DFT results

* SrNi₁₂B₆ (space group #166), r2SCAN-relaxed structure: r2SCAN with spin–orbit coupling + Boltzmann transport with a constant mean free path (remark: not checked against measurements) transverse orbital magnetoresistance Δρ/ρ (averaged over three axes, with field times mean free path at 100 T nm) 2.1 %, transverse orbital magnetoresistance Δρ/ρ (averaged over three axes, with field times mean free path at 1000 T nm) 46 %, longitudinal orbital magnetoresistance Δρ/ρ (averaged over three axes, with field times mean free path at 100 T nm) 0.97 %, longitudinal orbital magnetoresistance Δρ/ρ (averaged over three axes, with field times mean free path at 1000 T nm) 21 %
* nickel disilicide (NiSi₂) (space group #225), r2SCAN-relaxed structure: LAK + Boltzmann transport with a constant mean free path (remark: not checked against measurements) transverse orbital magnetoresistance Δρ/ρ (averaged over three axes, with field times mean free path at 100 T nm) 1.1 %, transverse orbital magnetoresistance Δρ/ρ (averaged over three axes, with field times mean free path at 1000 T nm) 35 %, longitudinal orbital magnetoresistance Δρ/ρ (averaged over three axes, with field times mean free path at 100 T nm) 0.62 %, longitudinal orbital magnetoresistance Δρ/ρ (averaged over three axes, with field times mean free path at 1000 T nm) 11 %